HfS3 (hafnium trisulfide) [P2_1/m] by r2SCAN + SOC → intrinsic conductivity per unit relaxation time (σ/τ) at T = 900 K 0.0019 ×10¹⁸ per Ω m s
CuGeSiP3 [Cm], at 600 K by DFT-r2SCAN → median phonon MFP for thermal transport 150 nm, median vg (heat carriers) 3.4 km/s, median relaxation time of heat-carrying phonons 38 ps
cobalt manganese oxide (Co2Mn3O8) [Pmn2_1] by r2SCAN+U and PBEsol+U → maximum squared thickness-shear coupling factor 0.2 %, maximum clamped-film piezoelectric constant e31,f 0.12 C/m², (e31,f²/ε)_max 0.15 GPa
scandium telluride (Sc8Te) [P-62m] by DFT-r2SCAN → bulk resistivity at room temperature 100.0 μΩ cm
sodium barium phosphide (NaBaP) [P-62m] by r2SCAN+rVV10 → distance to the convex hull 0.0 meV/atom, cohesive energy of the solid 3.29 eV/atom, density 3.77 g/cm^3
NdPdAs [P63/mmc], electrons by DFT-HSE06 → thermopower S with 1e+18 carriers/cm³ at 900 K -12 μV K⁻¹, thermopower S with 1e+19 carriers/cm³ at 900 K -13 μV K⁻¹, thermopower S with 1e+20 carriers/cm³ at 900 K -17 μV K⁻¹, thermopower S with 1e+21 carriers/cm³ at 900 K -48 μV K⁻¹
mercury cadmium sulfide (HgCd4S5) [R3m] by r2SCAN + SOC (remark: The undoped crystal's own electrons and holes change the coefficient by 10 μV/K or more up to 10¹⁸ per cm³ at 900 K, and the second set's often at heavier doping and lower temperature too. Those values hang on the gap, and on giving electrons and holes the same relaxation time. r2SCAN usually makes a gap too narrow. HSE06 gives these bands a gap of 1.54 eV) → 600 K thermoelectric power (TEP) without doping -624 μV K⁻¹, 900 K thermoelectric power (TEP) without doping -412 μV K⁻¹
CaYCuTe2Se [Cmcm], holes in the valence band by r2SCAN + SOC (remark: The undoped crystal's own electrons and holes change the coefficient by 10 μV/K or more up to 10¹⁹ per cm³ at 900 K, and the second set's often at heavier doping and lower temperature too. Those values hang on the gap, and on giving electrons and holes the same relaxation time. r2SCAN usually makes a gap too narrow. HSE06 gives these bands a gap of 1.01 eV) → thermopower S with 1e+18 carriers/cm³ at 600 K 514 μV K⁻¹, thermopower S with 1e+19 carriers/cm³ at 600 K 325 μV K⁻¹, thermopower S with 1e+20 carriers/cm³ at 600 K 168 μV K⁻¹, thermopower S with 1e+21 carriers/cm³ at 600 K 59 μV K⁻¹
Mg2P2Se6 [R-3] by r2SCAN+rVV10 → pressure coefficient dω/dp of the highest optical phonon 3.1 cm-1/GPa, Grüneisen parameter of the highest-frequency mode 0.14, lowest mode gamma of vibrations at 50 cm-1 or higher 0.1, bulk modulus 23 GPa
BaGaGeH [P3m1], at 600 K by DFT-r2SCAN → lattice thermal conductivity along the a axis within a single 100 nm grain 3.1 W/(m·K), κL ∥ b (within one 100 nm grain) 3.1 W/(m·K), grain-interior phonon thermal conductivity parallel to c at 100 nm grain size 2.1 W/(m·K)
barium strontium sulfide (BaSr5S6) [C2/m] by r2SCAN+rVV10 → frequency of the highest phonon mode 289 cm^-1, highest Γ-point LO phonon wavenumber 289 cm^-1, phonon band centre 157 cm^-1, Debye temp. (from avg. phonon frequency) 302 K, largest phonon band gap 0 cm^-1, zero-point energy correction 29.3 meV/atom
AlNbO4 (aluminum niobate) [Pbcn], n-type conduction by HSE06 + SOC → thermopower S with 1e+18 carriers/cm³ at 900 K -752 μV K⁻¹, thermopower S with 1e+19 carriers/cm³ at 900 K -554 μV K⁻¹, thermopower S with 1e+20 carriers/cm³ at 900 K -356 μV K⁻¹, thermopower S with 1e+21 carriers/cm³ at 900 K -171 μV K⁻¹